Simulation summary

CsSnI2Br perovskite in P4/mmm by PET-OMat-S (machine-learned potential) (remark: doubtful: the cell and its end members may not have kept one structure) -> mixing energy relative to CsSnI3 and CsSnBr3 in the Pm-3m structure 3.095 meV per atom